Simulation summary

- HTeO₃(100) surface in Pna2₁, #33: r2SCAN+D4 ionization potential 7.27 eV
- beta-GaS in P6₃/mmc, #194: r2SCAN+rVV10 interlayer sliding barrier 1.35 meV/Å²
- PbPa2O6 in P-31m, (0001) surface: DFT-r2SCAN (remark: may be polar) surface energy per unit area 0.97 J/m2
- Ga₃InAs₃P in Pmn2₁, #31, H interstitial: r2SCAN+rVV10, against HSE06's band edges donor transition level below the conduction band minimum 0.64 eV, acceptor transition level relative to the valence band maximum 0.73 eV, ionisation energy of the defect's deepest level with respect to the closer band edge 0.64 eV, formation energy of interstitial H⁺ with the Fermi level at the valence band maximum 1.35 eV
- Al₁₄Th₆Y₂KTe₂ in P6̄m2, #187: DFT-r2SCAN E_f -0.66 eV atom⁻¹
- IrPdO₄ in P2/m, #10: DFT-r2SCAN modulus of elasticity in shear 95 GPa, E-modulus 245 GPa
- CuLaO₂(101̄) surface in P2₁/m, #11: r2SCAN+U+rVV10 surface energy per unit area 0.36 J/m2
- BeCN₂ in Cmc2₁, #36: DFT-r2SCAN total magnetic moment per atom 0.00 μ_B/atom
- Os₂ThP₂ in C2/c, #15: DFT-r2SCAN D_calc 12.04 g/cm3, E_hull (compound itself excluded from the hull) 181 meV atom⁻¹, atomization energy per atom 6.53 eV atom⁻¹, electronic DOS g(EF) 0.36 per eV per atom
- Ti₂BN in P6₃/mmc, #194: DFT-r2SCAN modulus of elasticity in shear 166 GPa, E-modulus 404 GPa
- VFeSi₂O₆ in Pbca, #61: r2SCAN+U D_calc 3.91 g/cm3, E_hull (compound itself excluded from the hull) 35 meV atom⁻¹
- Ba8MgSc3Nb4O24 in Pm-3m: DFT-r2SCAN modulus of elasticity in shear 92 GPa, E-modulus 230 GPa
- Al₅KO₂N₄ in I4̄m2, #119: r2SCAN+rVV10 E_f -1.99 eV atom⁻¹
- Mg2Al2Si6C7O3 in P-3m1, (01-12) surface: r2SCAN+rVV10 surface energy per unit area 2.96 J/m2
- HgMg₃O₂F₄ in Ibca, #73: DFT-HSE06 calculated minimum direct band gap 5.17 eV, D_calc 5.11 g/cm3, E_hull (compound itself excluded from the hull) 100 meV atom⁻¹
- Bi₂AgTe₄ in P3̄m1, #164: RPBE (remark: on (0001)) electrochemical double layer capacitance per unit area at the RPBE level 10.2 μF/cm², PZC (RPBE) 0.08 V